## gaseous AlCl, name: aluminium monochloride
ωB97M-V//ωB97X-D3(BJ) results
ionisation energy (vertical): 9.37 eV
adiabatic ionization energy (AIE): 9.29 eV

## monoclinic HfO2 (P21/c), Ce on Hf's site
r2SCAN results
d_min(Ce–O), q = -1: 2.23 Å
off-center displacement of Ce (charge state -1): 0.08 Å

## dissociation of adsorbed CHCHCHCHCHO into adsorbed CHCHCHCCHO and H on Cu(111)
harmonic transition-state theory on rev-vdW-DF2 results
remark: this method missed its lab check on barriers
200 °C forward rate constant, log10(k/s⁻¹): 2.6
300 °C forward rate constant, log10(k/s⁻¹): 4.4
400 °C forward rate constant, log10(k/s⁻¹): 5.7
base-10 logarithm of the per-site reverse rate constant in s⁻¹ at 300 °C and unit coverages: 7.8

## gas-phase dissociative ionization e⁻ + Mo(NtBu)(OH)2 → Mo(NtBu)(OH)⁺ + OH + 2 e⁻
r²SCAN-D4//ωB97X-D3(BJ) results
remark: not checked against measurements; a ground state's spin is unsure
thermochemical threshold at 0 K: 11.02 eV

## clean Co(0001), ordered monolayer of the sulfonic acid C12H26O3S (R-SO3H → RSO3* + ½ H2, R = dodecyl), coverage 3.17 molecules nm⁻², 1 per surface cell
optB88-vdW on rev-vdW-DF2 geometries results
remark: not checked against measurements; noisy by about 0.05 eV
substrate workfunction (WF) before SAM deposition: 5.24 eV

## a free-standing (011) film of 12 cation layers cut from polar orthorhombic (Pca21) ZrO2, polar axis c, with 3 H2O taken up on each face and 1 × (H⁺ taken off on the positive face and H⁺ added on the negative face) per 38 Å² cell
r²SCAN+rVV10 results
remark: not checked against measurements
average metal–oxygen bond distance for O bonded to 3 cations at the positively poled surface: 2.12 Å
average net atomic charge (Bader) of oxygen with 3 cation neighbors at the polarization's positive face: -1.31 e
avg. OH–cation bond length (OH bound to 1 cation, positive polar face): 2.08 Å
Bader charge averaged over OH species bonded to 1 cation at the surface with positive bound charge: -0.69 e
average M–OH distance for OH bridging 2 metal centers on the P+ side: 2.18 Å
average Bader charge of OH coordinated to 2 cations on the positively polarized surface: -0.71 e

## the gas-phase reaction Ge(vinyl)Cl3 → GeCl3 + vinyl
ωB97M(2)//PBE0-D3(BJ) results
remark: not checked against measurements
bond dissociation enthalpy at 298 K: 364.7 kJ mol⁻¹

## gaseous Hf(MeCp)2(OMe), name: methoxobis(methylcyclopentadienyl)hafnium
ωB97M-V//ωB97X-D3(BJ) results
Hf(5d) character of the hole left by vertical ionisation: 68 %
Hf(6s) character of the hole left by vertical ionisation: 16 %
C(2p) character of the hole left by vertical ionisation: 12 %
RMS radius of the orbital vacated by vertical ionization: 1.8 Å

## the gas-phase reaction SeMe(OSiMe3) → SeMe + OSiMe3
a collision-limit estimate on r²SCAN-D4//PBE0-D3(BJ) results
remark: not checked against measurements
log₁₀ of the upper-bound high-pressure-limit rate coefficient in s⁻¹ at 200 °C: -9.5
log₁₀ of the upper-bound high-pressure-limit rate coefficient in s⁻¹ at 300 °C: -4.6
log₁₀ of the upper-bound high-pressure-limit rate coefficient in s⁻¹ at 400 °C: -1.1

## amorphous InGaZnO4 (cooled at 3 K/ps), O atom (bonded to 1 Ga and 3 Zn at 1.88 to 2.09 Å), defect-free, quenched sample 8
r²SCAN with semicore states results
remark: such values missed their lab check; a learned potential made the glass
¹⁷O quadrupolar coupling constant C_Q: 1.93 MHz

## Ir–ring bond cleavage in Ir(cyclo[CCHCHCHCH])(C2H4)2* yielding Ir(C2H4)2* and cyclo[CCHCHCHCH]* on an Al/Ir-terminated IrAl(110) slab
RPBE//rev-vdW-DF2 results
remark: this method puts whole depositions too far uphill
ΔE_rxn (species adsorbed separately): -0.02 eV

## Si-O bond breaking by acid hydrolysis (H3O⁺, aqueous) in the Si(OH)3-OSi(OH)F2 cluster model of SiO2, 3 added explicit waters, c(etchant) = 1 mol/L, along the associative path
ωB97M-V/SMD//B3LYP-D4 results
remark: this method missed its lab check; the change with temperature is unreliable; probably too high, as the hydronium must stay beside the bond
free energy of activation ΔG_act (80 °C, max. rise from reactants or any prior minimum): 96.8 kJ mol⁻¹
log10(k_Eyring/s⁻¹) per bond at 80 °C with 1 mol/L etchant: -1.4
free energy of activation ΔG_act (160 °C, max. rise from reactants or any prior minimum): 112.5 kJ mol⁻¹
log10(k_Eyring/s⁻¹) per bond at 160 °C with 1 mol/L etchant: -0.6